Calculated properties

Formula  Symmetry  Functional  Result
ZrTi2O  Cmmm  r²SCAN  Fermi-level DOS projected onto Zr 4d orbitals (per eV per Zr atom) 0.75; Fermi-level DOS projected onto Ti 3d orbitals (per eV per Ti atom) 0.65; Fermi-level DOS projected onto O 2p orbitals (per eV per O atom) 0.025
Mg3 Pd12 Ta1  P4/mmm  r²SCAN  Fermi-level DOS projected onto Ta 5d orbitals (per eV per Ta atom) 0.74; Fermi-level DOS projected onto Pd 4d orbitals (per eV per Pd atom) 0.77